First-principles data

Formula & Case & Functional & Remark & Result \\
\hline
near-interface oxygen vacancy in a-Al$_{2}$O$_{3}$/a-InGaZnO$_{4}$ & in the amorphous InGaZnO$_{4}$, 6.4 Å away from interface 1 & hybrid DFT (HSE06) & one site in one model; a metastable level; the glass itself may hold the carrier; this method missed its lab check & thermodynamic transition level ε(+1/0) relative to the valence band maximum of amorphous InGaZnO$_{4}$ 2.41 eV \\
V_O near the a-SiO$_{2}$/a-InGaZnO$_{4}$ interface, model 2 & layer: amorphous InGaZnO$_{4}$, distance from interface 2: 4.4 Å, bonded atoms: 1 Ga + 1 In + 1 Zn & HISS & one site in one model; one charge is only metastable; the defect moves or rebonds away from this site; a nearby site is lower; a lower state of another sort isn't counted; not converged with the cell's size; a lower structure may be missing; the same calculation in HSE06 missed its lab check & thermodynamic transition level ε(+2/+1) relative to the valence band maximum of amorphous InGaZnO$_{4}$ 5.06 eV \\